Calculated properties

[r2SCAN] Co3Al in Fm-3m, No. 225, iridium-for-cobalt substitution (Ir_Co) (next to 4 Al and 4 Co), 1 of 24 replaced: DOS near E_F (about ±0.4 eV) = 0.780 states/eV per atom, spin polarization near E_F = -58.48 %, total magnetization of the cell = 38.07 Bohr magnetons, largest single-site spin moment (m_max) = 2.112 Bohr magnetons
[PBEsol] ScNiNO in Pmmm: DOS near E_F (about ±0.4 eV) = 0.328 states/eV per atom, largest single-site spin moment (m_max) = 1.150 Bohr magnetons
[PBEsol] ScRh2Si in I4/mmm, No. 139, neutral antisite scandium on the rhodium sublattice (Sc_Rh), simulation box of 32 atoms: DOS near E_F (about ±0.4 eV) = 0.399 states/eV per atom
[PBEsol] Ta7Mo in R-3m, No. 166: DOS near E_F (about ±0.4 eV) = 1.117 states/eV per atom